a-InGaZnO4 at a low density of 4.75 g/cm³, Zn atom (bonded to 4 O at 1.91 to 2.06 Å), pristine structure from quench run 5 | LAK on r²SCAN geometries (remark: such values missed their lab check; a learned potential made the glass) | ⁶⁷Zn NQCC (C_Q): -19.1 MHz